| formula | space group | theory | mean intraband plasma frequency [eV] |
|---|---|---|---|
| orthorhombic YSc$_{2}$Zr$_{2}$Si$_{3}$ (yttrium scandium zirconium silicide) | Cmcm | r²SCAN, from the Fermi surface | 1.99 |
| rhombohedral NaBiNb$_{2}$S$_{4}$ (sodium bismuth niobium sulfide) | R$\bar{3}$m | r²SCAN+rVV10, from the Fermi surface | 3.89 |
| hexagonal Zr$_{3}$O (zirconium oxide) | P6$_{3}$22 | r²SCAN+rVV10, from the Fermi surface | 2.42 |
| orthorhombic Sr$_{2}$GeTe | Cmcm | r²SCAN, from the Fermi surface | 1.86 |
| half-Heusler MgNiSb | F-43m | r²SCAN, from the Fermi surface | 5.92 |
| rhombohedral scandium monoboride | R$\bar{3}$m | r²SCAN, from the Fermi surface | 4.01 |
| tetragonal CsNaNi$_{4}$As$_{4}$ (cesium sodium nickel arsenide) | P4/mmm | r²SCAN, from the Fermi surface | 4.25 |
| monoclinic TlMo$_{2}$TcTe$_{3}$ (thallium molybdenum technetium telluride) | P2$_{1}$/m | r²SCAN+rVV10, from the Fermi surface | 2.00 |
| orthorhombic LuRhIr$_{2}$B$_{2}$ (lutetium rhodium iridium boride) | Cmmm | r²SCAN+rVV10, from the Fermi surface | 4.46 |
| rhombohedral BaPaP$_{2}$ (barium protactinium phosphide) | R$\bar{3}$m | PBEsol, from the Fermi surface | 2.51 |
| PrPt6B2 | P6/mmm | r²SCAN+rVV10, from the Fermi surface | 5.50 |
| rhombohedral intermetallic Li$_{13}$Pb$_{3}$ | R$\bar{3}$m | r²SCAN, from the Fermi surface | 3.95 |
| Nd2SbTe3 | P21/m | r²SCAN+rVV10, from the Fermi surface | 4.34 |
| hexagonal Ra$_{2}$Pt$_{2}$I (radium platinum iodide) | P6$_{3}$/mmc | r²SCAN+rVV10, from the Fermi surface | 2.40 |
| tetragonal CaPd$_{2}$P$_{2}$ (calcium palladium phosphide) | I4/mmm | r²SCAN, from the Fermi surface | 5.10 |
| orthorhombic Sc$_{4}$B$_{3}$C | Cmcm | r²SCAN, from the Fermi surface | 2.82 |
| orthorhombic LiSrNi$_{2}$N$_{2}$ (lithium strontium nickel nitride) | Amm2 | r²SCAN+rVV10, from the Fermi surface | 5.05 |
| orthorhombic HfNbB$_{4}$ (hafnium niobium boride) | Immm | r²SCAN, from the Fermi surface | 6.63 |
| hexagonal La$_{3}$ZrSb$_{5}$ (lanthanum zirconium antimonide) | P6$_{3}$/mcm | r²SCAN+rVV10, from the Fermi surface | 3.04 |
| tetragonal intermetallic Rh$_{3}$Sn$_{4}$ | I4$_{1}$/a | r²SCAN, from the Fermi surface | 2.86 |
| tetragonal ThMn$_{2}$Si$_{2}$ (thorium manganese silicide) | I4/mmm | r²SCAN, from the Fermi surface | 2.37 |
| hexagonal Sc$_{2}$Mo$_{2}$AlC$_{2}$N | P6$_{3}$/mmc | r²SCAN, from the Fermi surface | 1.43 |
| monoclinic intermetallic Sc$_{5}$MgCoRu | Cm | r²SCAN, from the Fermi surface | 1.47 |
| rhombohedral K$_{2}$LaAu$_{2}$Se$_{2}$ (potassium lanthanum gold selenide) | R$\bar{3}$m | r²SCAN, from the Fermi surface | 2.66 |